HSE06 (relaxed in HSE06) gives interstitial H in amorphous In-Ga-O with an In/Ga atomic ratio of 2/1 (180-atom model no. 6) (remark: a learned potential made the glass; not checked against measurements; the RPA puts such levels lower in energy) a transition level below conduction band (+1/-1, between each charge's most stable site, counting only the hydride at -1) of -1.01 eV and a transition level below conduction band (+1/-1, between each charge's most stable site) of -0.50 eV. r²SCAN gives beta-Ga2O3 (C2/m) containing 3.2×10²¹ tin atoms per cubic centimeter in place of 8.33% of its gallium atoms (periodic supercell, dopant charge state q = 0, site next to 6 O, undoped r2SCAN cell parameters, site point group m, SOC not included) (remark: not checked against measurements) a Fermi level above the conduction band edge (undoped host with as many electrons in jellium) of 1.909 eV. r²SCAN gives Si-site B complexed with H in the vicinity of the Si(001)–SiO2 interface (d_int = 3.7 Å (in Si, from interface #1)) (remark: one site in one model; not checked against measurements) a binding energy (positive if bound) relative to interstitial H 7.1 Å into the Si (Fermi level at the VBM of Si) of 0.97 eV, a binding energy (positive if bound) relative to interstitial H 7.1 Å into the Si (Fermi level at mid-gap of Si) of 0.97 eV and a binding energy (positive if bound) relative to interstitial H 7.1 Å into the Si (Fermi level at the CBM of Si) of 0.61 eV. RPBE on r2SCAN+rVV10 geometries gives an MFM capacitor at V = 0 (film: Pca21 Hf0.5Zr0.5O2 (001), both electrodes: W (110)) (8 cation planes thick, ordered alloy, bcc W strained to fit the film, abrupt single-domain model, polarization counted from cubic fluorite, with Al in place of all the outermost cations and 1/2 O removed for each outermost cation at its top interface, at the top electrode) (remark: the same calculation in r2SCAN+rVV10 missed its lab check; includes any change in the interface's bonding) a change in the electron barrier on polarization switching (pointing away from the electrode minus toward it) of 0.86 eV.